Simulation summary

Ag at the [1-10]-tilt Σ11 (113) symmetric grain boundary in fcc Rh, areal solute density 1.19 atoms/nm² by GGA-PBEsol (remark: the same calculation in r2SCAN missed its lab check) → strongest-binding-site segregation energy, relative to the most stable site in bulk Rh (negative if bound) -0.35 eV